First-principles data

amorphous Al2O3 with 7.2 OH groups/nm², C atom (bonded to 2 H, N and C) of intact adsorbed EtNH2, 0.90 nm⁻² coverage / PBEsol ΔSCF on r2SCAN+rVV10 geometries (remark: one small patch, and a learned potential made the glass; the surface is metastable, as it has a lower form) / C 1s core ionization energy (relative to the vacuum level of the surface with no adsorbate, calibrated using one experimental peak) 291.65 eV